compound & system & theory & remark & X-ray absorption cross-section σ at O K-edge peak 1 of 3 [Mb] & O K-edge XAS peak cross-section (peak 2 of 3) [Mb] & absolute height of the 3rd of 3 oxygen K-edge absorption peaks [Mb] \\
\hline
In-Ga-O in the amorphous phase (In:Ga at. ratio 2:1) & O atom (neighbours Ga at 1.82 Å (which has 4 O), In at 2.15 Å (6 O), In at 2.16 Å (6 O), In at 2.56 Å (6 O)), quenched, defect-free, sample ID 5, 1 eV broadening applied, energy calibrant: measured ZnO peak & r²SCAN with half a core hole & not checked against measurements; a learned potential made the glass & 1.00 & 0.80 & 1.09 \\